Calculated properties

trigonal niobium tantalum carbide NbTaC (P3m1)
functional: WC
formation energy from the elements: -0.61 eV/atom

rhombohedral dimolybdenum nitride (Mo2N) (R-3m)
functional: DFT (PBE)
formation energy from the elements: -0.26 eV/atom
experimental value: Mo2N (phase not stated): formation enthalpy = -19.5 kcal/mol, or -0.282 eV/atom (298.15 K, combustion calorimetry)

HfN (F-43m)
functional: DFT (PBE)
remark: doubtful: it includes the strain energy of another functional's geometry
formation energy from the elements: -1.45 eV/atom
experimental value: HfN (B1, Fm-3m): formation enthalpy = -88.2 kcal/mol (298 K)

orthorhombic Al3InP2As2 (Fmm2)
functional: PET-OMAD-S (machine-learned potential)
formation energy from the elements: -0.42 eV/atom